Calculated properties

We ran DFT (PBE) on the (010) surface of W4Mo (Fmmm) (6.8 Å film) and found that its DOS near EF (about ±0.2 eV) is 0.942 states/eV per atom.
We ran optB86b-vdW on SnPtS2Se2 (C2/m, no. 12) and found that its DOS near EF (about ±0.2 eV) is 0.062 states/eV per atom.
We ran DFT-LDA on the (100) surface of MoGeSi (I4mm) (4.9 Å film) and found that its DOS near EF (about ±0.2 eV) is 0.571 states/eV per atom.
We ran DFT (PBEsol) on CoAg2Cu(010) surface (C2/m, no. 12) (thickness t = 6.7 Å) and found that its DOS near EF (about ±0.2 eV) is 0.831 states/eV per atom, its spin polarisation near the Fermi level is -67.93 % and its maximum local spin moment is 1.751 Bohr magnetons.
We ran WC on the (111) surface of L12 PtNi3 (Pm-3m) (6.3 Å film) and found that its DOS near EF (about ±0.2 eV) is 1.873 states/eV per atom, its spin polarisation near the Fermi level is -73.87 % and its maximum local spin moment is 0.836 Bohr magnetons.
When a thin (100)-oriented layer of Fe3C (t ≈ 8 Å, outermost Fe atoms replaced with Os) is calculated with PW91, the DOS near EF (about ±0.2 eV) is 1.230 states/eV per atom.
When VW2Si6 (Immm) is calculated with DFT (PBEsol), the DOS near EF (about ±0.2 eV) is 0.304 states/eV per atom.
When ordered FeGe0.5Si0.5(010) surface (Pmn2_1, no. 31) (thickness t = 16.5 Å) is calculated with DFT (PBEsol), the DOS near EF (about ±0.2 eV) is 0.768 states/eV per atom, the spin polarisation near the Fermi level is -39.25 % and the maximum local spin moment is 2.067 Bohr magnetons.
When FeB-type HfSi (Pnma, no. 62) is calculated with WC, the DOS near EF (about ±0.2 eV) is 0.212 states/eV per atom.
We ran DFT (PBEsol) on FePt2Ni (Pmmm, no. 47) and found that its DOS near EF (about ±0.2 eV) is 1.085 states/eV per atom, its ⟨vF⟩ is 3.116 10⁵ m/s, its spin polarisation near the Fermi level is -28.08 %, its shear modulus (VRH average) is 104.6 GPa, its Young's modulus E in the Hill approximation is 274.0 GPa and its maximum local spin moment is 2.934 Bohr magnetons.
When a thin (111)-oriented layer of Al (t ≈ 12 Å, outermost Al atoms replaced with Cu) is calculated with DFT (PBE) (remark: doubtful: the k-mesh, or the interpolation on it, may be too coarse), the DOS near EF (about ±0.2 eV) is 0.309 states/eV per atom.
When TiNbN2 (I4_1/amd, no. 141) is calculated with optB88-vdW, the DOS near EF (about ±0.2 eV) is 0.463 states/eV per atom.
When a nanosheet of SnCuO2 (P4mm, no. 99) (thickness of 4 layers) is calculated with vdW-DF-cx (remark: doubtful), the DOS near EF (about ±0.2 eV) is 0.475 states/eV per atom.
We ran r²SCAN+rVV10+SOC on a nanosheet of InGaNSb (Cm, no. 8) (1L) (remark: doubtful) and found that its DOS near EF (about ±0.2 eV) is 0.182 states/eV per atom.
When C40 NbSi2(0001) surface (thickness t = 4.4 Å) is calculated with DFT (PBEsol), the DOS near EF (about ±0.2 eV) is 0.556 states/eV per atom.
We ran DFT (PBE) on the (001) surface of MoSi2-type Ti2Zn (I4/mmm) (5.4 Å film) and found that its DOS near EF (about ±0.2 eV) is 2.586 states/eV per atom.
When ZrPtGe2(100) surface (Pmn2_1, no. 31) (thickness t = 8.2 Å) is calculated with MS2, the DOS near EF (about ±0.2 eV) is 0.506 states/eV per atom.
When the (001) surface of B20 MnSi (P213) (8.9 Å film) is calculated with DFT-LDA, the DOS near EF (about ±0.2 eV) is 0.799 states/eV per atom, the spin polarisation near the Fermi level is -18.88 % and the maximum local spin moment is 2.396 Bohr magnetons.
When L12 Pt3Zn(111) surface (Pm-3m, no. 221) (thickness t = 8.9 Å) is calculated with DFT (PBE), the DOS near EF (about ±0.2 eV) is 0.884 states/eV per atom.
We ran DFT-LDA on TiTaCoAl3 (Amm2, no. 38) and found that its DOS near EF (about ±0.2 eV) is 0.455 states/eV per atom.
When LaPd2As2(100) surface (I4/mmm, no. 139) (thickness t = 8.7 Å) is calculated with WC, the DOS near EF (about ±0.2 eV) is 0.522 states/eV per atom.
We ran r2SCAN meta-GGA on PtNiGeSi(110) surface (P4mm, no. 99) (thickness t = 9.4 Å) and found that its DOS near EF (about ±0.2 eV) is 0.222 states/eV per atom.
When MnFe5(100) surface (P2/m, no. 10) (thickness t = 7.2 Å) is calculated with DFT (PBEsol) (remark: doubtful), the DOS near EF (about ±0.2 eV) is 1.097 states/eV per atom, the spin polarisation near the Fermi level is -1.70 % and the maximum local spin moment is 2.639 Bohr magnetons.
When B11 TiAg(100) surface (thickness t = 7.2 Å) is calculated with DFT-LDA (remark: doubtful), the DOS near EF (about ±0.2 eV) is 0.938 states/eV per atom.